At the r²SCAN+rVV10 level, Rb3Al2As3 (space group P21/m, monoclinic) shows an average Rb Bader charge of 0.75 e, an average Al Bader charge of 2.00 e and an average As Bader charge of -2.08 e. According to r2SCAN, K3LaSi2O7 (space group P63/mmc, hexagonal) has an average K Bader charge of 0.86 e, an average La Bader charge of 2.21 e, an average Si Bader charge of 3.31 e and an average O Bader charge of -1.63 e.